ScMgSbTe [P4/mmm] / DFT-r2SCAN / atomic volume: 26.0 A^3/atom
Ti3Hg2C2 (0001) [R-3m] / DFT-r2SCAN / specific surface energy: 0.91 J/m²
AgBi2TaTe2O10 [P-1], (11-1) surface / DFT-r2SCAN / specific surface energy: 0.43 J/m²
Cu3In [Pm-3m] / DFT-r2SCAN / heat of formation: 0.02 eV/atom
Sc4TiGe3 (11-22) [P-31m] / DFT-r2SCAN / specific surface energy: 1.51 J/m²
TlV8Se14S2 (101) [P2/m] / DFT-r2SCAN / specific surface energy: 0.13 J/m²
AcCuSb2 [I4/mmm] / r2SCAN+rVV10 / atomic volume: 26.5 A^3/atom
lithium metagermanate (Li2GeO3) [Cmc21] / DFT-r2SCAN / magnetization M: 0.00 μ_B/atom